Crystal & Space group & System & Method & Remark & Conduction-band effective mass [m0] & experimental value \\
\hline
Ba$_2$Si$_3$O$_8$ & P2$_1$, monoclinic & biaxially strained by +1.5% in the (001) plane, cell otherwise fixed & r2SCAN+D3(BJ)-ATM & - & 0.47 & - \\
MgVO$_3$ & Cmcm, orthorhombic & biaxially strained by +2.4% in the (100) plane, cell otherwise fixed & GGA-PBEsol & - & 2.20 & - \\
Mg$_2$YTaO$_6$ & R3, rhombohedral & - & r²SCAN & - & 1.82 & - \\
KZn2I5 & C2, No. 5 & - & HSE06 & - & 0.36 & - \\
2H-GaAs & - & - & GGA-PBEsol & - & 0.03 & GaAs (phase not stated): electron mass = 0.067 m_e (zone centre) \\
RbN3 & R-3m & - & rSCAN & - & 0.93 & - \\
C$_9$H$_9$ClO$_3$ & P2$_1$, monoclinic & - & r²SCAN & doubtful & 6.33 & - \\
CaSbO$_3$ & R-3, rhombohedral & - & r²SCAN & - & 0.49 & - \\
AgSbF$_4$ & P4/mmm, tetragonal & - & vdW-DF-C09 & - & 0.47 & - \\
brookite TiO2 & Pbca & +1.5% biaxial strain in the (001) plane, other dimensions held & GFN1-xTB (tight binding) & doubtful & 2.95 & unstrained TiO2 (anatase, I41/amd): electron mass = 1 m_e (approximate) \\
NaAg$_2$LaP$_2$ & P-3m1, trigonal & - & vdW-DF2 & doubtful & 0.11 & - \\
K$_2$Pb$_2$AsP & R3m, rhombohedral & - & r²SCAN & - & 0.22 & - \\
C$_4$H$_{10}$F$_4$GeS$_2$ & P2$_1$/c, monoclinic & external pressure of 4.5 GPa & MS0 & - & 2.48 & - \\
willemite-II Si$_3$N$_4$ & - & - & GFN1-xTB (tight binding) & - & 0.76 & Si3N4 (amorphous): electron mass = 0.5 m_e (film, approximate value) \\
GeBi$_2$Sb$_2$S$_7$ & P-3m1, trigonal & - & r²SCAN & - & 0.25 & - \\
LuAgMo$_2$O$_8$ & P-3m1, trigonal & external pressure of 10 GPa & r²SCAN & - & 1.64 & - \\
C$_2$H$_6$Cd & P2$_1$/c, monoclinic & [010], [100] shear strain component = +2.25% & rVV10 & - & 0.89 & - \\
W$_2$MoSe$_6$ & P-6m2, hexagonal & (0001) biaxial strain, ε = -0.75% & GFN1-xTB (tight binding) & doubtful: it relaxed to a cell whose proportions differ from the given one's by over 8% & 0.85 & - \\
Lu2MoWN6 & R3 & - & r²SCAN & - & 0.59 & - \\
C$_{10}$H$_8$ClNO$_2$S & P-1, triclinic & - & LDA & doubtful & 4.01 & - \\
CsNa$_2$VO$_4$ & I-42m, tetragonal & - & SCAN+rVV10 & - & 1.87 & - \\
CuCNS & P6$_3$mc, hexagonal & uniaxially strained by -2.4% along [1-100] & WC & - & 0.77 & - \\
Mg$_3$Pb$_5$S$_8$ & R3m, rhombohedral & fixed Mg$_3$Cd$_5$S$_8$ cell & r²SCAN & - & 0.57 & - \\
LiNiO$_6$I & P312, trigonal & - & r²SCAN & - & 2.57 & - \\
CsPbCO3H & P-6m2 & at 1.5 GPa & GGA-PBEsol & - & 0.16 & - \\
scheelite-type YVO$_4$ & I4$_1$/a, tetragonal & (100) biaxial strain, ε = +1.2% & r²SCAN & doubtful & 3.11 & - \\
ZnC$_2$N$_2$S$_2$ & C2/c, monoclinic & - & GGA-PBEsol & - & 1.12 & - \\
Zn2MgWO6 & P21/c & - & r²SCAN & doubtful & 1.11 & - \\
CaSnO$_3$ & R-3, rhombohedral & (0001) biaxial strain, ε = -4.5% & TASK & - & 0.50 & - \\
C$_7$Cl$_9$N & Fdd2, orthorhombic & - & rVV10 & doubtful & 4.17 & - \\
MoSe$_2$ & P-6m2, hexagonal & external pressure of 0.5 GPa & GFN1-xTB (tight binding) & doubtful: it relaxed to a cell whose proportions differ from the given one's by over 8% & 1.11 & MoSe2 (P63/mmc): electron mass = 0.8 m_e (monolayer) \\
Ne & Fm-3m & - & MS-PBEl & - & 0.78 & Ne (solid, Fm-3m): electron mass = 0.5 m_e (from Wannier series of methyl iodide impurity, impurity absorption spectra) \\